Computed values

PBEsol gives ZrTiN (space group Pmn2₁) a volume of 13.9 Å³ per atom.
GFN1-xTB (tight binding) gives Ga₄AlAs₅ (space group I-4m2) a lowest optical phonon at the zone centre (negative if imaginary) of 48.74 cm⁻¹.